DFT results

formula	symmetry	method	remark	mixing energy relative to BaTe and BaSe in the Pm-3m structure [meV per atom]
tetragonal ordered BaTe0.5Se0.5	#123	PBEsol0	doubtful: it includes the strain energy of another functional's geometry	36.53